Calculated properties

CrGaV$_6$ (I4/mmm) | DFT (r2SCAN) | ρ: 6.80 g/cm^3 | decomposition energy (negative if stable): 63 meV per atom | cohesive energy (E$_{coh}$): 4.38 eV atom⁻¹ | N(E$_F$): 0.78 per eV per atom
MgZr2In5 (Pbam) | DFT (r2SCAN) | ρ: 7.42 g/cm^3 | decomposition energy (negative if stable): 10 meV per atom | cohesive energy (E$_{coh}$): 3.48 eV atom⁻¹ | N(E$_F$): 0.34 per eV per atom
Co$_3$Zr$_7$ (P6$_3$mc) | BEEF-vdW | ρ: 6.96 g/cm^3 | decomposition energy (negative if stable): -4 meV per atom | N(E$_F$): 1.02 per eV per atom
Ga$_3$Mg$_2$Mn (Cmcm) | DFT (r2SCAN) | ρ: 5.11 g/cm^3 | decomposition energy (negative if stable): -10 meV per atom | cohesive energy (E$_{coh}$): 2.73 eV atom⁻¹ | N(E$_F$): 0.32 per eV per atom
GeSSe (I2$_1$2$_1$2$_1$) | DFT (r2SCAN) | ρ: 3.87 g/cm^3 | decomposition energy (negative if stable): 10 meV per atom | cohesive energy (E$_{coh}$): 3.47 eV atom⁻¹ [experiment: GeSSe (α): density = 4 g/cm³]
Nb$_8$Rh (R$\bar{3}$) | DFT (r2SCAN) | ρ: 8.95 g/cm^3 | decomposition energy (negative if stable): 22 meV per atom | cohesive energy (E$_{coh}$): 6.46 eV atom⁻¹ | N(E$_F$): 0.84 per eV per atom
AgBi$_2$KO$_4$ (C2/m) | r2SCAN+rVV10 | ρ: 6.93 g/cm^3 | decomposition energy (negative if stable): 41 meV per atom | cohesive energy (E$_{coh}$): 3.76 eV atom⁻¹
In$_4$Se$_3$ (Pnnm) | DFT (r2SCAN) | ρ: 5.77 g/cm^3 | decomposition energy (negative if stable): 18 meV per atom | cohesive energy (E$_{coh}$): 3.02 eV atom⁻¹
Pb4Sn11TaTe16 (Cm) | r2SCAN+rVV10 | ρ: 7.04 g/cm^3 | decomposition energy (negative if stable): 83 meV per atom | cohesive energy (E$_{coh}$): 3.35 eV atom⁻¹ | N(E$_F$): 0.04 per eV per atom
CHfNZr (R3m) | DFT (r2SCAN) | ρ: 9.97 g/cm^3 | decomposition energy (negative if stable): 8 meV per atom | cohesive energy (E$_{coh}$): 7.66 eV atom⁻¹ | N(E$_F$): 0.23 per eV per atom
As$_7$Ge$_8$Te$_{20}$V (Cm) | r2SCAN+rVV10 | ρ: 6.28 g/cm^3 | decomposition energy (negative if stable): 34 meV per atom | cohesive energy (E$_{coh}$): 3.07 eV atom⁻¹ | N(E$_F$): 0.19 per eV per atom
CaCu$_4$Sc$_2$Si$_4$ (Immm) | DFT (r2SCAN) | ρ: 4.80 g/cm^3 | decomposition energy (negative if stable): 6 meV per atom | cohesive energy (E$_{coh}$): 4.61 eV atom⁻¹ | N(E$_F$): 0.28 per eV per atom
P$_3$SbSn$_2$Zn$_2$ (C2) | r2SCAN+rVV10 | ρ: 4.98 g/cm^3 | decomposition energy (negative if stable): 32 meV per atom | cohesive energy (E$_{coh}$): 3.14 eV atom⁻¹
SnSb3 (R-3m) | DFT (r2SCAN) | ρ: 6.51 g/cm^3 | decomposition energy (negative if stable): 18 meV per atom | cohesive energy (E$_{coh}$): 2.72 eV atom⁻¹ | N(E$_F$): 0.27 per eV per atom
NaO$_3$Pa (Pm$\bar{3}$m) | DFT (r2SCAN) | ρ: 6.18 g/cm^3 | decomposition energy (negative if stable): 95 meV per atom | cohesive energy (E$_{coh}$): 6.42 eV atom⁻¹
AgPd2Se3 (P-3m1) | DFT (r2SCAN) | ρ: 7.52 g/cm^3 | decomposition energy (negative if stable): 2 meV per atom | cohesive energy (E$_{coh}$): 3.43 eV atom⁻¹